First-principles data

Q: What does r²SCAN give for Ge at the Al position adjacent to C at the Al position in α-aluminum(III) oxide (most favourable atomic arrangement for each defect charge) (remark: not checked against measurements)?
A: The charge-state transition level (+1/0) referenced to the VBM is 3.97 eV, the linear pressure coefficient of ε(+1/0) − E_VBM is 6 meV/GPa and the pressure coefficient of E_C − ε(+1/0) is 43 meV/GPa.

Task: estimate the HISS result for P on C's site next to P on Si's site in 4H-SiC (P63mc) (on the hexagonal site of C and the quasi-cubic site of Si, net spin 0 μB at charge +2 and 1 μB at charge +1) (remark: one charge is never the lowest (negative U); the pair isn't bound at some charges; such values missed their lab check).
Answer: Franck-Condon photoionization energy for electron release from charge +1 1.65 eV and classical (Franck-Condon) emission energy for radiative hole capture at charge +1 2.03 eV

Q: What does LDA on r²SCAN+rVV10 geometries give for a free-standing (0001) film of 7 cation layers cut from wurtzite (P63mc) ZnO (2×2 cell, with 2 × (OH⁻ added on the positive face and H⁺ added on the negative face), doped with 2 N for O and 1 O vacancy per 36 Å² cell, dopants in the middle layers) (remark: not checked against measurements; unsure, as the film's gap is nearly or fully closed in r2SCAN+rVV10; sensitive to the arrangement of H; its sign can depend on which middle layer the dopants took)?
A: The Δ[E_vac(+P face) − E_vac(−P face)] on doping is 0.06 eV.

Q: What does rev-vdW-DF2 on r²SCAN+rVV10 geometries give for the reaction Si-O + HCl → Si-Cl + H-O of one molecule with one Si-O bond in low-density amorphous SiO2 (for one representative 1.62 Å Si–O bond, attacked Si coordinated by 4 O, leaving O by 2 Si, Si–O–Si angle 129°) (remark: not checked against measurements; the glass is a bond-switching model)?
A: The insertion energy of the intact molecule from the gas phase to a site beside the bond in the empty glass is -0.23 eV.

Q: What does ωB97M-V/SMD//B3LYP-D4 give for the first transition state in the aqueous cleavage of the Si-H bond of Si-H at a corner of a ten-atom cage cut from silicon and capped with H, as on a (111) face (a cluster model of silicon) by water (helped by NH3) (3 further explicit waters, etchant at 1 mol/L, associative path; at this point: Si-O forms and H transfer)?
A: The Wiberg index of the scissile Si–H bond to the leaving group is 0.93, the intrinsic atomic orbital (IAO) charge on the Si center is 0.20 e, the IAO atomic charge on the departing H atom is -0.11 e and the Wiberg bond order of the Si–O bond being formed is 0.15.

Q: What does HSE06 on r²SCAN geometries give for an O atom (bonded to 2 In and 1 Zn; 3.20 Å from the defect) at an O vacancy (charge +2; the missing O was bonded to 4 Zn; nearest metals Zn at 1.9 Å, Zn at 2.1 Å, Zn at 2.4 Å, Zn at 2.9 Å and Zn at 2.9 Å) in amorphous In-Zn oxide (In:Zn = 1:3) (remark: such values missed their lab check; a learned potential made the glass)?
A: The C_Q(¹⁷O) is 5.39 MHz.

Q: What does r²SCAN give for an O atom (bonded to 2 In and 1 Ga at 1.86 to 2.18 Å) in amorphous In-Ga-O with In:Ga = 1:1 (melt-quench model no. 6, without defects) (remark: such values missed their lab check; a learned potential made the glass)?
A: The C_Q(¹⁷O) is 5.61 MHz and the electric-field-gradient (EFG) asymmetry η is 0.20.

Q: What does r²SCAN with HSE06 band edges give for an interstitial Zn atom in ordered Ga0.75Al0.25P (P-43m) (chemically ordered alloy) (remark: a lower state may be missing; the guest may have taken a host atom's site)?
A: The zero-phonon transition energy for hole capture by the q = 0 defect is 1.24 eV, the relaxation energy E_rel (hole capture, initial charge 0) is 0.66 eV and the FWHM at room temperature of the luminescence from hole capture by a centre of charge 0 is 0.44 eV.